crystal; space group; functional; remark; formation energy [eV/atom]
lanthanum rhodium nickel silicide LaRhNiSi₂; No. 129; r²SCAN; -; -0.98
TiPt8; I4/mmm; r²SCAN+SOC; doubtful: it includes the strain energy of another functional's geometry; -0.46